DFT results

At the HSE06 on r2SCAN geometries level, the extrinsic SF on (111) in BeSe in F-43m, #216 (repeat distance 48 Å) shows a computed bandgap of the fault-free crystal of 3.487 eV.

According to HSE06 on r2SCAN geometries, the four-layer hexagonal inclusion on (111) in AlAs in F-43m, #216 (both boundaries taken together, periodic images 53 Å apart) (remark: not checked against measurements) has a computed bandgap of the fault-free crystal of 2.088 eV.

At the r²SCAN level, the (110) antiphase boundary in ZnSe in F-43m, #216 (laterally shifted from the ideal geometry, 3% out-of-plane compression, constant-stress work term included, 30 Å between periodic faults) (remark: not checked against measurements) shows a computed bandgap of the fault-free crystal of 1.870 eV.

According to TASK on r2SCAN geometries, the deformation-type intrinsic stacking fault (I2) on (0001) in AlN in P63mc, #186 (repeat distance 50 Å) (remark: not checked against measurements) has a computed bandgap of the fault-free crystal of 5.904 eV.

According to HSE06 on r2SCAN geometries, the (111) intrinsic stacking fault in ZnTe in F-43m, #216 (3% out-of-plane tensile strain, with work against the resulting constant stress counted in the energy, periodic array with 51 Å spacing) (remark: not checked against measurements) has a computed bandgap of the fault-free crystal of 2.009 eV.

According to HSE06 on r2SCAN geometries, the (110) antiphase boundary in SiC in F-43m, #216 (after lateral rigid-body translation from the ideal structure, 2% in-plane biaxial tensile strain, fault spacing 29 Å) (remark: not checked against measurements) has a computed bandgap of the fault-free crystal of 2.073 eV.

According to TASK on r2SCAN geometries, the (0001) intrinsic stacking fault with ...ABABCBCB... stacking in CdS in P63mc, #186 (2% biaxial compressive strain in the plane, periodic repeat of 52 Å) (remark: not checked against measurements) has a computed bandgap of the fault-free crystal of 2.707 eV.

According to TASK on r2SCAN geometries, the shifted (110) antiphase boundary in CdSe in F-43m, #216 (after in-plane rigid-body translation from the ideal structure, repeat period 30 Å) (remark: not checked against measurements) has a computed bandgap of the fault-free crystal of 2.027 eV.

At the r²SCAN level, the (110) antiphase boundary in GaP in F-43m, #216 (after in-plane translation away from the ideal configuration, under 2% in-plane biaxial compression, one fault every 30 Å) (remark: not checked against measurements) shows a computed bandgap of the fault-free crystal of 1.474 eV.

According to TASK on r2SCAN geometries, the I2 stacking fault on (0001) in InN in P63mc (repeated every 52 Å) (remark: not checked against measurements) has a computed bandgap of the fault-free crystal of 0.597 eV.

According to HSE06 on r2SCAN geometries, the IDB* configuration of the (10-10) inversion domain boundary in GaN in P63mc, #186 (2% biaxial compressive strain in the plane, periodic repeat of 31 Å) (remark: not checked against measurements) has a computed bandgap of the fault-free crystal of 3.367 eV.

At the HSE06 on r2SCAN geometries level, the (110) antiphase boundary in InSb in F-43m, #216 (after lateral rigid-body translation from the ideal structure, 2% in-plane biaxial tensile strain, fault spacing 30 Å) (remark: not checked against measurements; the cell has little or no gap) shows a computed bandgap of the fault-free crystal of 0.052 eV.

At the HSE06 on r2SCAN geometries level, the I2 stacking fault on (0001) in InAs in P63mc (repeated every 50 Å) shows a computed bandgap of the fault-free crystal of 0.395 eV.

At the TASK on r2SCAN geometries level, the extrinsic SF on (111) in GaAs in F-43m, #216 (repeat distance 52 Å) (remark: not checked against measurements) shows a computed bandgap of the fault-free crystal of 1.666 eV.

According to HSE06 on r2SCAN geometries, the prismatic stacking fault on (11-20) in InP in P63mc (with a shift of 1/2[1-101], repeated every 29 Å) (remark: not checked against measurements) has a computed bandgap of the fault-free crystal of 1.413 eV.

According to r²SCAN, the IDB* configuration of the (10-10) inversion domain boundary in ZnS in P63mc, #186 (after in-plane rigid-body translation from the ideal structure, repeat period 30 Å) (remark: not checked against measurements) has a computed bandgap of the fault-free crystal of 2.784 eV.